- Nb3V in Fm-3m, (110) surface, 9.1 Å film: DFT-LDA density of states within about 0.2 eV of the Fermi level 1.454 states/eV per atom
- Rh5Zn, (101) film, about 10 Å thick ({331} on the underlying cubic axes), with Pt for the outermost Rh: SOGGA density of states within about 0.2 eV of the Fermi level 1.248 states/eV per atom
- (100) monoclinic intermetallic CaLa<sub>2</sub>Ru surface in C2/m, 12.6 Å film: HSE12 density of states within about 0.2 eV of the Fermi level 0.437 states/eV per atom
- FeCo4 in I4/m: DFT-LDA density of states within about 0.2 eV of the Fermi level 1.346 states/eV per atom, spin polarisation near the Fermi level -78.00 %, largest spin moment on one atom 2.628 μB
- (110) monoclinic intermetallic BaSr<sub>4</sub>Ca<sub>8</sub> surface in C2/m, 5.2 Å film: r2SCAN+SOC density of states within about 0.2 eV of the Fermi level 1.341 states/eV per atom
- (11-20) β-niobium subcarbide surface, 10.8 Å film: GAM density of states within about 0.2 eV of the Fermi level 0.703 states/eV per atom
- Sc2TiB6 in P6/mmm, (10-10) surface, 4.6 Å film: TM density of states within about 0.2 eV of the Fermi level 0.385 states/eV per atom
- CaLaZn in I4mm, (110) surface, 5.1 Å film: GGA-PBEsol density of states within about 0.2 eV of the Fermi level 1.248 states/eV per atom
- Zr2Ni2Sn in P42/mnm, (100) surface, 3.5 Å film: HSEsol density of states within about 0.2 eV of the Fermi level 0.815 states/eV per atom
- (110) orthorhombic intermetallic NbRh surface in Pmma, 5.1 Å film: HSEsol density of states within about 0.2 eV of the Fermi level 0.479 states/eV per atom
- CaCo4Sn6 in I-42m, (001) surface, 13.9 Å film: r2SCAN+rVV10 density of states within about 0.2 eV of the Fermi level 0.557 states/eV per atom
- (10-11) rhombohedral intermetallic V<sub>2</sub>WMo<sub>2</sub> surface in R-3m, 10.8 Å film: GGA-PBEsol density of states within about 0.2 eV of the Fermi level 0.869 states/eV per atom
- cubic intermetallic TiNbMnRu in F-43m: r2SCAN+rVV10 density of states within about 0.2 eV of the Fermi level 0.295 states/eV per atom, mean Fermi velocity 4.580 10⁵ m/s
- tetragonal hafnium cobalt nitride (Hf<sub>2</sub>CoN<sub>2</sub>) in I4/mmm, (001)-oriented surface, 17.4 Å film: GGA-PBEsol density of states within about 0.2 eV of the Fermi level 0.388 states/eV per atom
- orthorhombic zirconium iridium silicide (ZrIr<sub>2</sub>Si) in Cmcm, (001)-oriented surface, 10.3 Å film: r2SCAN meta-GGA density of states within about 0.2 eV of the Fermi level 0.594 states/eV per atom
- (110) tetragonal intermetallic NiAu<sub>2</sub> surface in I4/mmm, 8.0 Å film: r2SCAN meta-GGA (remark: doubtful) density of states within about 0.2 eV of the Fermi level 1.197 states/eV per atom
- CaRhNiSi2 in I-4m2, (100) surface, 7.9 Å film: DFT-LDA density of states within about 0.2 eV of the Fermi level 0.677 states/eV per atom
- TiVGe in P4/nmm, (001) surface, 7.0 Å film: r2SCAN meta-GGA density of states within about 0.2 eV of the Fermi level 0.785 states/eV per atom, spin polarisation near the Fermi level 48.56 %, largest spin moment on one atom 0.919 μB
- trigonal intermetallic Cu<sub>3</sub>In<sub>2</sub> in P-3m1: HSE06 hybrid DFT density of states within about 0.2 eV of the Fermi level 0.201 states/eV per atom
- Ag<sub>2</sub>Cu<sub>2</sub>TeO<sub>6</sub>, thin (010)-oriented layer, about 9 Å thick (on the ordered crystal's own axes), with Cr for the outermost Cu: BEEF-vdW density of states within about 0.2 eV of the Fermi level 0.315 states/eV per atom, spin polarisation near the Fermi level -82.64 %, largest spin moment on one atom 2.585 μB
- orthorhombic GaAlNAs in Pmn2<sub>1</sub>: DFT-LDA density of states within about 0.2 eV of the Fermi level 0.075 states/eV per atom
- orthorhombic zirconium titanium nitride (ZrTiN) in Pmmn, (010)-oriented surface, 10.3 Å film: r2SCAN meta-GGA density of states within about 0.2 eV of the Fermi level 0.703 states/eV per atom
- rhombohedral scandium zirconium nitride (ScZrN<sub>2</sub>) in R-3m, (11-20)-oriented surface, 11.2 Å film: BEEF-vdW (remark: doubtful) density of states within about 0.2 eV of the Fermi level 0.340 states/eV per atom
- (100) tetragonal HfZrCN surface in I-4m2, 9.2 Å film: r2SCAN+SOC density of states within about 0.2 eV of the Fermi level 0.158 states/eV per atom
- Mn2AuC in R-3m, (11-20) surface, 7.2 Å film: r2SCAN meta-GGA density of states within about 0.2 eV of the Fermi level 0.481 states/eV per atom, spin polarisation near the Fermi level -13.72 %, largest spin moment on one atom 3.418 μB
- (100) tetragonal intermetallic LaFeSn<sub>3</sub> surface in I4mm, 9.3 Å film: HSE06 hybrid DFT density of states within about 0.2 eV of the Fermi level 0.335 states/eV per atom, spin polarisation near the Fermi level -14.41 %, largest spin moment on one atom 2.930 μB
- LaRuNiGa2 in P4/nmm, (100) surface, 4.3 Å film: r2SCAN meta-GGA (remark: doubtful) density of states within about 0.2 eV of the Fermi level 0.448 states/eV per atom
- Ti3Cu2Al4 in C2/m, (010) surface, 4.2 Å film: HSE06 hybrid DFT density of states within about 0.2 eV of the Fermi level 0.535 states/eV per atom
- hexagonal scandium manganese aluminum silicide (Sc<sub>3</sub>MnAl<sub>3</sub>Si<sub>2</sub>) in P-62m, (10-10)-oriented surface, 17.1 Å film: GGA-PBEsol (remark: not the ground state) density of states within about 0.2 eV of the Fermi level 0.644 states/eV per atom, spin polarisation near the Fermi level -43.43 %, largest spin moment on one atom 1.663 μB
- Pt5PdCu4 in P4/mmm, (101) surface, 10.8 Å film: HISS (remark: doubtful) density of states within about 0.2 eV of the Fermi level 0.489 states/eV per atom
- cubic ordered Ba<sub>0.5</sub>Sr<sub>0.25</sub>Ca<sub>0.25</sub> in F-43m: OFR2 density of states within about 0.2 eV of the Fermi level 1.485 states/eV per atom
- (110) tetragonal ordered Ta<sub>0.5</sub>Nb<sub>0.5</sub>Mo surface in P4/mmm, 4.5 Å film: DFT-LDA density of states within about 0.2 eV of the Fermi level 1.446 states/eV per atom